First-principles data

butanal adsorbed on α-cristobalite SiO2(101) with 2.4 OSiMe3 and 2.4 OH per nm², coverage 0.61 per nm², reacted: C5H11O (with CH3 from the surface, on Si) by HSE06-D3//r²SCAN+rVV10 (remark: not checked against measurements; one of several forms of this termination; other products may be lower) → reaction energy for chemisorption from the gas, with reaction at the surface (negative = exothermic) -1.93 eV
N on O's site in amorphous InGaZnO4 (cooled at 3 K/ps), at an O site originally bonded to Zn at 1.98 Å, In at 2.15 Å, In at 2.17 Å, In at 2.19 Å by DD-PBE0 (remark: a learned potential made the glass; not checked against measurements, and a related check on crystals missed; one site in one model) → reaction energy ΔE for V_O (charge 0) + ½N2 → filled site (charge -1) with E_F at the conduction band minimum (negative if favourable) -0.15 eV, reaction energy ΔE for V_O (charge +2) + ½N2 → filled site (charge -1) with E_F at the conduction band minimum (negative if favourable) -0.34 eV
single Fe atom on defective monolayer h-BN (free-standing, single N vacancy), where it lands from above by r²SCAN+rVV10 (remark: this method missed its lab check) → atom height above the monolayer mid-plane 1.39 Å
TiBr4 adsorbed on bare NiSi(010), in the setting Pnma, whose b is the shortest axis, coverage 0.89 per nm², reacted: split into TiBr3 (on Ni and Si) and Br (on Si), 1 Br-Ti bond opened by r²SCAN+rVV10 (remark: not checked against measurements; the thin slab distorts; the surface is metastable, as it has a lower form; other products may be lower) → reaction energy for chemisorption from the gas, with reaction at the surface (negative = exothermic) -2.61 eV